Calculated properties

At the optB88-vdW level, BaSrCa2N8 (P2) shows a density of states N(E) averaged over approximately E_F ± 0.4 eV of 0.492 states/eV per atom.
According to rev-vdW-DF2, Cr3Fe3Ir2N2 (Fmmm) (remark: doubtful: it includes the strain energy of another functional's geometry) has an excess enthalpy over a mechanical mixture of Pm-3m Cr3IrN and Pm-3m Fe3IrN of 33.27 meV atom⁻¹.
At the DFT (LDA) level, AuBSe2 (I-42d, #122) (remark: doubtful) shows a m_h* (harmonic average over directions) of 0.519 m₀.
At the vdW-DF-cx level, NbNi (P21/m, #11) shows a volume per atom of 13.9 Å^3/atom.
At the TASK level, Cd2Mg2SeTe3 (R3m) shows a calculated minimum vertical band gap of 2.622 eV.
At the DFT-r2SCAN level, AlAs4BGa2 (P3m1, #156) (on the lattice of Ga2AlBP4) (remark: without LO-TO splitting) shows a highest-frequency Γ mode without LO–TO splitting of 684 cm-1.
At the DFT-HSE06 level, Zn2Cd3SSe4 (Imm2) (remark: without LO-TO splitting) shows a highest-frequency Γ mode without LO–TO splitting of 283 cm-1.
At the DFT-r2SCAN level, HfP2S2Zr (Imm2, #44) shows a lowest zone-center optical phonon frequency (negative if imaginary) of 107.4 cm-1.
At the r²SCAN+D3(BJ)-ATM level, As4Ga5Sb (Imm2, #44) shows an average electron effective mass of 0.05 m₀.
According to DFT-HSE06, BGa2P3 (P3m1, #156) (-1.5% biaxial strain in the (0001) plane) has a calculated band gap E_g of 1.44 eV.
According to DFT-r2SCAN, Ir3RhSr2 (R-3m, #166) has a density of states N(E) averaged over approximately E_F ± 0.2 eV of 0.906 states/eV per atom, an unscreened plasma energy averaged over polarisation directions of 3.708 eV, a basal-plane Drude plasma energy ħω_p of 3.930 eV, a c-axis Drude plasma frequency of 3.218 eV, a directionally averaged resistivity–mean free path product of 13.52 10⁻¹⁶ Ω m² and an in-plane ρ_0 × λ (⊥ c) of 11.94 10⁻¹⁶ Ω m².
At the DFT-r2SCAN level, As2Ba3Cd3H3Sb (R3, #146) (on the lattice of Ba3Mg3SbAs2H3) shows a static dielectric constant κ of 17.0.